CaCuP (P63/mmc), neutral Ca vacancy, 24-atom cell by DFT (r2SCAN) → mean outward relaxation of the nearest neighbours around the defect -0.021 Å, maximum change in position of a host atom 0.079 Å
(11-20) rhombohedral As4Ga2In3P surface (R3m), 4.2 Å film by DFT-PBE → E_vac − E_CBM 3.7 eV
InLiO, (110)-oriented film, about 9 Å thick (on the ordered crystal's own axes) by DFT-PBE → cell length a 4.285 Å, cell parameter along the b axis 4.517 Å, average nearest-neighbour interatomic distance 2.116 Å, thickness between the outermost atoms 7.034 Å
trigonal MgO6Zn5 (P31m) by rigid-ion Morse (force field) → lowest zone-center optical phonon frequency (negative if imaginary) 115.5 cm⁻¹